Computed values

compound, space group, case, functional, "F vibrational energy ħω (lowest of three modes, frozen host lattice) [meV]", second-lowest of the three local vibrational mode energies of F (host atoms fixed) [meV], ħω_max of the three F modes (fixed host) [meV]
TiSi2, Fddd, "F trapped at a vacancy of Ti, F next to 1 Si and 1 Ti", r2SCAN meta-GGA, 29, 29, 51